DFT results

| Crystal | Space group | Case | Functional | Remark | Net spin moment of the cell [μB] | Largest spin moment on one atom [μB] |
|---|---|---|---|---|---|---|
| stannite SnHgCu₂S₄ | - | vanadium atom occupying a Sn lattice site, on 1 of 4 sublattice sites | DFT (r2SCAN) | - | 1.002 | 1.304 |
| InLiRb₂F₆ | Fm-3m | neutral vacant Rb site (Va_Rb), 40-atom simulation cell | WC | doubtful: the moment doesn't fit the electron count, so bands are partly filled on this k-mesh | 0.865 | 0.029 |